DFT results

Task: estimate the r2SCAN + SOC result for Tl<sub>3</sub>Zn<sub>2</sub>MnF<sub>9</sub> [P-3m1].
Answer: anisotropy constant K 0.0072 MJ/m³ and magnetocrystalline anisotropy energy 0.0097 meV per magnetic atom

Task: estimate the DFT (r2SCAN) result for SrCaGa [Pnma].
Answer: ⟨q<sub>Bader</sub>⟩(Sr) 1.09 e, ⟨q<sub>Bader</sub>⟩(Ca) 1.10 e and ⟨q<sub>Bader</sub>⟩(Ga) -2.18 e

Task: estimate the DFT (r2SCAN) result for Zr<sub>3</sub>TaN<sub>4</sub> [R-3m].
Answer: shortest Ta–N distance 2.21 Å and shortest Zr–N distance 2.28 Å

Task: estimate the DFT (r2SCAN) result for Y<sub>3</sub>Au<sub>2</sub>Ga<sub>3</sub> [Cmcm] (remark: metallic, and in good metals electrons carry most of the heat).
Answer: ratio of bulk to shear moduli (K/G) 1.79, longitudinal elastic wave velocity (v<sub>l</sub>) 4.35 km s⁻¹, transverse sound velocity 2.46 km s⁻¹, mean acoustic wave velocity 2.74 km s⁻¹, θ<sub>D</sub> 294 K and minimum phonon thermal conductivity 0.67 W/(m K)